crystal, space group, system, method, result
Al₆CoFe₅, "Cmmm, #65", -, PBEsol+DMFT, maximum dynamically screened moment of a d shell in the paramagnetic state 1.111 Bohr magnetons; max. instantaneous d moment 1.938 Bohr magnetons; effective mass enhancement 2.105
FeTl₂LiF₆, "Fm3̄m, #225", "neutral thallium vacancy defect (VTl), 40-atom cell", PBEsol+DMFT, maximum dynamically screened moment of a d shell in the paramagnetic state 4.814 Bohr magnetons; max. instantaneous d moment 4.831 Bohr magnetons